Calculated properties

At the r2SCAN on r2SCAN+rVV10 geometries level, an O atom (in C2H6InO3; bonded to 2 O) of the adsorbed product of the step O-InMe2* + O3 → O-InMe(CH2-OOOH)* (earlier: InMe3 binds at O-H and loses Me as CH4) on α-cristobalite SiO2 (101) with silanol number αOH = 4.9 nm⁻² (single silanols) (coverage 0.61 × 10¹⁴ cm⁻²) (remark: the product may have lower forms) shows a Bader charge of O (ground state) of -0.09 e.